Simulation summary

With r2SCAN+rVV10, we obtain for an N atom (in C3H10NSi; bonded to H and Si, and to Ti of the surface) of the adsorbed product of the step SiMe3(NHSiMe3) → SiMe3* + NHSiMe3* on bare TiN(100) surface (coverage 0.86 per nm²) (remark: the program warned about the relaxation's electronic state; the product may have lower forms) a bond length N-H of 1.02 Å, a bond length N-Si of 1.71 Å, a bond length N-Ti (to the surface) of 1.98 Å and a height above the adsorbate-free surface's top heavy atom of 2.1 Å.
With r2SCAN+rVV10, we obtain for a surface N atom (bonded to 2 H and Al, and to Al of the adsorbate; donating 2 H bonds to N; level with the adsorbate-free surface's top heavy atom) beside the adsorbed product of the step N-AlEt2* + N2H4 → N-AlEt(NHNH2)* + C2H6 (earlier: AlEt3 monomer binds at N-H and loses Et as C2H6) on AlN(101̄0) surface with every topmost Al capped by one NH₂ and every topmost N by one H (coverage 1.08 per nm²) (remark: the product may have lower forms) a bond length N-H of 1.02 Å, a bond length N-Al of 1.88 Å, a bond length N-Al (to the adsorbate) of 1.94 Å and a shortest hydrogen-bond length from H to its acceptor (donated to N) of 2.17 Å.
With r2SCAN+rVV10, we obtain for an N atom (in a molecule with no bond to the surface; bonded to H and 2 C; accepting an H bond from O) of intact adsorbed HNEtMe on amorphous SiO2 with 4.1 OH per nm² (coverage 0.69 per nm²) (remark: one small patch, and a learned potential made the glass; the surface is metastable, as it has a lower form; at best metastable, as a reacted form is lower) a bond length N-H of 1.02 Å, a bond length N-C of 1.47 Å, a hydrogen-bond length from H to its acceptor (accepted from O) of 1.48 Å and a height above the adsorbate-free surface's top heavy atom of -0.6 Å.
Calculations on a surface N atom (bonded to H and Si, and to O of the adsorbate; 0.1 Å below the adsorbate-free surface's top heavy atom) beside reacted O2 (split into O (on N) and O (on Si)) on a-Si₃N₄ with 4.3 F/nm² and 4.3 NH/nm² (coverage 0.86 per nm²) with r2SCAN+rVV10 (remark: one small patch, and a learned potential made the glass; the surface is metastable, as it has a lower form; other products may be lower) yield a bond length N-H of 1.02 Å, a bond length N-Si of 1.74 Å and a bond length N-O (to the adsorbate) of 1.33 Å.